rev-vdW-DF2//r2SCAN+rVV10 run on amorphous SiO2 with 4.1 OH per 100 Å² of surface, MoF6 adsorbed on a full inhibitor layer of bis(dimethylamino)dimethylsilane (bound by SiMe2(NMe2)2 + H* → SiC4H12N* + C2H7N; 2.1 per nm²), 1.45 nm² cell (remark: not checked against measurements; one patch of a glass that a learned potential made; the slab has a lower form) finished: molecular adsorption energy (negative if bound) = -0.60 eV